crystal & space group & functional & remark & highest-frequency Γ mode without LO–TO splitting [cm^-1] \\
\hline
La₂AgS₄ & P2₁/c, No. 14 & r2SCAN & without LO-TO splitting & 485 \\